DFT results

At the HSE06 level, cesium tetrachlorogallate (CsGaCl$_4$) (No. 62) shows a calculated minimum direct energy gap of 6.14 eV.